LaAgGa₂In (space group No. 22) / PBEsol / calculated band gap: 0.00 eV
USbTe (space group P4/nmm), (100) surface, 8.5 Å film / PBEsol / mean nearest-neighbor separation: 3.033 Å / film thickness measured between the outermost atomic centers: 6.709 Å / shortest interatomic distance: 2.995 Å
Ba₅Mg₄In₄ (space group No. 12), (101) surface, 4.7 Å film / HSE06 (remark: doubtful: it includes the strain energy of another functional's geometry) / surface energy σ: 0.49 J m-2
La3LuO6 (space group R-3), Se substituting for O (site 1 of 2), 1 in 24 / HSE06 / calculated maximum bandgap in the neighbourhood of the Fermi energy: 4.597 eV / calculated gap between the highest occupied and lowest unoccupied levels: 4.597 eV
HNiOCl (space group R3m) / r2SCAN / average volume per atom: 13.1 Å^3/atom
Sc₂SiO₅ (space group No. 141), neutral v_Sc defect, 32-atom cell, from the pure elements / SevenNet-0 (machine-learned potential) / formation energy E_f: 12.64 eV
Sr2Pd4P3 (space group I-4m2) / r2SCAN / D(E) averaged from about 0.4 eV below to about 0.4 eV above E_F: 0.409 states/eV per atom
BaSrZn2O4 (space group Amm2) / WC / average volume per atom: 14.5 Å^3/atom
In₂Al₃As₅ (space group No. 8), (010) surface, 6.2 Å film / r2SCAN / EA: 4.73 eV
In₄Ga₂TeSe₅ (space group No. 156) / TASK / calculated maximum bandgap in the neighbourhood of the Fermi energy: 1.181 eV / calculated gap between the highest occupied and lowest unoccupied levels: 1.181 eV
Zr₅Pb₃P (space group No. 193), S_P defect, 1 in 4 / HSE06 / D(E) averaged from about 0.4 eV below to about 0.4 eV above E_F: 0.403 states/eV per atom
Ag₄TeO₄S (space group No. 198), I_S defect, 1 in 4 / HISS / calculated gap between the highest occupied and lowest unoccupied levels: 1.284 eV / total spin moment per cell: 1 μB / largest local spin magnetic moment μ_spin: 0.323 μB
Ti₄Hf₂Ir₄Co₂Al₃Ga (space group No. 42) / PBEsol / D(E) averaged from about 0.4 eV below to about 0.4 eV above E_F: 0.749 states/eV per atom / ΔH_mix relative to Ti₂HfIr₂CoAl₂ (P4̄m2) and Ti₂HfIr₂CoGa₂ (P4̄m2): 2.009 meV per atom
VNi2Al (space group P4/mmm), Pd substituting for Ni, 1 in 16 / r2SCAN / cell length a: 2.656 Å / unit-cell parameter c: 6.725 Å / mean dopant–neighbour distance over the 12 closest atoms: 2.615 Å / change in cell volume per atom: 1.363 %
Zr₃AlS (space group No. 63) / r2SCAN / D(E) averaged from about 0.4 eV below to about 0.4 eV above E_F: 0.639 states/eV per atom
BaPt4Al4 (space group I4/m) / r2SCAN / cell length a: 8.794 Å / unit-cell parameter c: 4.599 Å / density: 9.577 g cm⁻³ / mean nearest-neighbor separation: 2.566 Å / shortest interatomic distance: 2.476 Å
LaZnIn (space group No. 12) / r2SCAN / cell length a: 11.29 Å / cell length b: 4.794 Å / unit-cell parameter c: 8.121 Å / density: 6.944 g cm⁻³ / mean nearest-neighbor separation: 2.879 Å / average bond length from In to its 4 closest atoms: 2.893 Å
Li2HfBr6 (space group P-31m) / SevenNet-0+D3(BJ) (machine-learned potential) (remark: without LO-TO splitting) / ω_max(Γ): 234 cm-1
MgPdAuZn (space group No. 216) / LDA (remark: doubtful: it includes the strain energy of another functional's geometry) / formation energy: -0.54 eV/atom
Hf₂TiN₂ (space group No. 12), (001) surface, 5.6 Å film / PBEsol+DMFT / maximum dynamically screened moment of a d shell in the paramagnetic state: 0.220 μB / maximum short-time (τ = 0) d-shell moment: 1.510 μB / quasiparticle mass enhancement factor m*/m_b: 1.150
KCu₂NbSe₄ (space group No. 6), Sb_Se defect (next to 1 Cu and 1 Nb), 1 in 16 / r2SCAN / total spin moment per cell: 1 μB / largest local spin magnetic moment μ_spin: 0.253 μB
Cs4RhO4 (space group C2/m), (010) surface, 9.9 Å film / PBEsol / largest local spin magnetic moment μ_spin: 1.332 μB
YSc₂In₃N₆ (space group No. 123), neutral v_In defect (site 2 of 2), 48-atom cell, from the pure elements / r2SCAN / formation energy E_f: 4.77 eV
KBa₂TlI₆ (space group No. 146), Na_Ba defect (site 1 of 2), 1 in 8 / HSE06 / cell length a: 8.797 Å / unit-cell parameter c: 23.21 Å / mean dopant–neighbour distance over the 6 closest atoms: 3.385 Å / change in cell volume per atom: -2.482 %